{"formula": "CsAuCl₄", "sg": "C2/c, monoclinic", "xc": "DFT-r2SCAN", "remark": "doubtful: two programs disagree under PBEsol", "hole effective mass m_h* harmonically averaged over directions [m₀]": 1.933}
{"formula": "Ir₂TeSeF₂", "sg": "P3m1, trigonal", "case": "(1,1) superlattice", "xc": "DFT (LDA)", "hole effective mass m_h* harmonically averaged over directions [m₀]": 0.821}
{"formula": "Cs₂BiSbS₄", "sg": "P3m1, trigonal", "case": "(3,3) superlattice", "xc": "DFT-r2SCAN", "hole effective mass m_h* harmonically averaged over directions [m₀]": 1.902}
{"formula": "CsRb₃Pt₂Bi₂Sb₂", "sg": "Amm2, orthorhombic", "case": "(1,1) superlattice", "xc": "DFT-PBEsol", "remark": "doubtful", "hole effective mass m_h* harmonically averaged over directions [m₀]": 0.200}
{"formula": "Tl₂Ag₂SeS", "sg": "P4mm, tetragonal", "case": "(1,1) superlattice", "xc": "DFT (LDA)", "remark": "doubtful: the gap is so narrow that the bands may be inverted", "hole effective mass m_h* harmonically averaged over directions [m₀]": 0.620}
{"formula": "Ba₂Ca₄SeTe₅", "sg": "C2/m, monoclinic", "xc": "DFT-PBEsol", "hole effective mass m_h* harmonically averaged over directions [m₀]": 0.344}
{"formula": "Ga4Se3STe2", "sg": "Cm", "xc": "DFT-PBEsol", "hole effective mass m_h* harmonically averaged over directions [m₀]": 0.388}
{"formula": "K2AlRhSeS3", "sg": "Cm", "case": "2 + 2 superlattice", "xc": "DFT-r2SCAN", "hole effective mass m_h* harmonically averaged over directions [m₀]": 1.285}
{"formula": "Ba₂Sr₂AgAuO₄F₂", "sg": "C2/m, monoclinic", "case": "(4,4) superlattice", "xc": "DFT-r2SCAN", "hole effective mass m_h* harmonically averaged over directions [m₀]": 9.017}
{"formula": "SrAsH", "sg": "R3m, rhombohedral", "xc": "GLLB-SC", "hole effective mass m_h* harmonically averaged over directions [m₀]": 0.339}
{"formula": "Zn₄TeSSe₂", "sg": "I-4, tetragonal", "case": "(1,1) superlattice", "xc": "DFT-PBEsol", "hole effective mass m_h* harmonically averaged over directions [m₀]": 0.249}
{"formula": "CaMgSn₂O₆", "sg": "C2/m, monoclinic", "case": "(2,2) superlattice", "xc": "DFT-PBEsol", "remark": "doubtful", "hole effective mass m_h* harmonically averaged over directions [m₀]": 3.214}
{"formula": "Mg₂ZrTiO₆", "sg": "R3, rhombohedral", "case": "(2,2) superlattice", "xc": "DFT-PBEsol", "remark": "doubtful", "hole effective mass m_h* harmonically averaged over directions [m₀]": 2.063}
{"formula": "Zn₂HfSnO₆", "sg": "R3, rhombohedral", "case": "(1,1) superlattice", "xc": "DFT-PBEsol", "remark": "doubtful", "hole effective mass m_h* harmonically averaged over directions [m₀]": 3.578}
{"formula": "CsTlPdSe2", "sg": "Imm2", "xc": "DFT-PBEsol", "remark": "doubtful", "hole effective mass m_h* harmonically averaged over directions [m₀]": 0.523}
{"formula": "MgMnMo₂O₈", "sg": "P-1, triclinic", "case": "(2,2) superlattice", "xc": "SCAN+rVV10", "remark": "not the ground state; doubtful", "hole effective mass m_h* harmonically averaged over directions [m₀]": 4.244}